First-principles data

Crystal  Space group  System  Theory  Remark  Result  expt.
YTaBr7Cl  P1, No. 1  -  PBE+D3(BJ)  -  enthalpy of formation -1.52 eV/atom  -
Sr2GaSbO6  I4/m  (100) surface, 8.3 Å film  r2SCAN+D3(BJ)  -  CBM depth below vacuum 4.49 eV  -
PdZnAl4  I422, No. 97  (100) facet, thickness t = 6.2 Å  WC  doubtful  average DOS within approximately ±0.2 eV of the Fermi level 0.481 states/eV per atom  -
Li2BaSrH6  P4/mmm, No. 123  O_H center (site 3 of 3), x_O = 8.33%  DFT-PBE  doubtful  net spin magnetization integrated over the cell 0.497 Bohr magnetons; largest local spin magnetic moment μ_spin 0.178 Bohr magnetons  -
zinc blende cadmium selenide  -  (110) facet, thickness t = 11.0 Å  DFT-PBEsol  -  computed smallest direct gap 1.157 eV  bulk CdSe (zincblende, F-43m): band gap 1.67 eV
WMoSe4  Pmma, No. 51  sheet, number of layers: 2  PBE+D3(BJ)  -  ⟨dNN⟩ 2.531 Å; height difference Δz between the highest and lowest atoms 9.754 Å; avg. interlayer spacing 6.392 Å  -
B2 CoFe  -  (110) facet, thickness t = 4.0 Å  DFT-PBEsol  -  magnetization M 2.27 Bohr magnetons per atom  -
TiNiGe2  Pmn21, No. 31  (010) facet, thickness t = 11.5 Å  r2SCAN+rVV10  -  computed band gap Eg 0.00 eV  -
PbCdHgZn3Se6  Cm  -  DFT-PBE  -  electron effective mass m* 0.29 m_0  -
Al2AsSb  P3m1, No. 156  (11-20) facet, thickness t = 6.3 Å  DFT-PBEsol  -  CBM depth below vacuum 4.59 eV  -
YNbSe4  P2/m, No. 10  W_Nb center, on 1 of 4 sublattice sites  DFT (LDA)  -  average DOS within approximately ±0.4 eV of the Fermi level 0.325 states/eV per atom  -
MgO (magnesium oxide)  Fm-3m, No. 225  (001) facet, thickness t = 10.6 Å  DFT-PBE  -  VBM depth below vacuum 5.23 eV  MgO (Fm-3m): ionisation energy 6.7 eV (MIES)
Ni7Si4  P-6m2, No. 187  -  LAK  doubtful: the average over energy may be far from the value at the Fermi level itself, and can even change the other way  average DOS within approximately ±0.4 eV of the Fermi level 0.486 states/eV per atom  -
NbMo3CN3  P3m1, No. 156  -  DFT-PBEsol  -  unit cell dimension a 2.872 Å; lattice constant c 11.36 Å  -
In2PAs  R3m, No. 160  (11-20) facet, thickness t = 8.6 Å  SevenNet-l3i5+D3(BJ) (machine-learned potential)  -  surface energy γ 0.70 J m⁻²  -
PtPd2Bi3  R-3c  (11-20) surface, 11.2 Å film  DFT-PBEsol  -  E_vac − EF 4.25 eV  -